Computed values

Calculations on an ordered monolayer of the alcohol C18H38O (R-OH → RO* + H*, R = octadecyl, H* on a surface anion) on bare (101)-oriented anatase TiO₂ substrate (packing density 5.17 molecules/nm², 2 per supercell) with rev-vdW-DF2 (remark: this kind of calculation missed its lab check; such tilts were far too large; protons moved, so the layer isn't quite the equation's product) yield an average angle between the molecular tails and the surface normal of 27.5 °.
Calculations on polar Pca2₁ ZrO₂ containing Yb on 6.25% of cation sites together with compensating O-site vacancies on 1.56% of O sites (stress-free, Zr₃₀Yb₂O₆₃ SQS supercell, one configuration) with r2SCAN+rVV10 yield an ECN(Yb) of 6.4, an average bond distance of Yb to its bonded neighbors of 2.231 Å, an ECN(Zr) of 6.7, an average bond distance of Zr to its bonded neighbors of 2.144 Å, an ECN(O) of 3.4 and an average bond distance of O to its bonded neighbors of 2.147 Å.